When Ba2Ca2Fe4O9 in No. 139 (transition: Néel) is calculated with r2SCAN fit to orders, the Curie–Weiss temperature ΘCW from exchange parameters fitted to magnetic orderings is -640 K, the width of the magnon spectrum from mapping the energies of magnetic orders onto a spin model is 141 meV and the spin-wave velocity vsw from exchange constants fitted to different magnetic orders is 37.0 km/s.

When lutetium oxide chloride in No. 129 is calculated with r2SCAN+rVV10, the calculated density is 7.93 g/cm^3 and the E_coh is 6.32 eV atom⁻¹.

When Gd2PtSb2 in No. 186 is calculated with r2SCAN, the magnetic moment per atom is 0.0 Bohr magnetons per atom.

When Ce3InH in Pm-3m is calculated with PBE, the volume is 24 Å^3/atom.

When KLaFe(CN)6 in P-31c is calculated with r2SCAN, the calculated density is 2.36 g/cm^3, the energy above the convex hull of competing phases is 130 meV/atom and the E_coh is 5.92 eV atom⁻¹.

When Li9Mn2N8 in Pmm2 is calculated with PBE, the calculated density is 2.31 g/cm^3, the energy above the convex hull of competing phases is 111 meV/atom, the E_coh is 3.79 eV atom⁻¹ and the DOS at EF is 0.35 per eV per atom.

We ran r2SCAN+rVV10 on o-CsCu5S3 and found that its calculated density is 5.55 g/cm^3, its energy above the convex hull of competing phases is 0 meV/atom and its E_coh is 3.89 eV atom⁻¹.

When La3CoSb4Te2 in No. 129 is calculated with r2SCAN, the volume is 29 Å^3/atom.